First-principles data

When tetragonal lithium chromium oxide (Li3CrO8) in I-42m is calculated with PBEsol, the density is 2.875 g/cm³, the mean distance to the nearest neighbour is 1.632 Å, the lattice constant a is 5.465 Å, the lattice constant c is 7.768 Å and the mean distance from the Li site to its first shell of neighbours is 2.495 Å.

When tetragonal lead(II) selenide (PbSe) in I4/mmm is calculated with rev-vdW-DF2, the median energy of the optical transitions is 2.578 eV.

When rhombohedral In2Al5P5Sb2 in R3m ([11-20] axis strained uniaxially by +1.5%) is calculated with PBEsol, the energy relative to the unstrained cell is 1.561 meV/atom and the uniaxial stress, positive in tension is 1.381 GPa.

We ran r²SCAN+rVV10 on ZrCrGaC in P3m1 and found that its calculated band gap is 0.0 eV.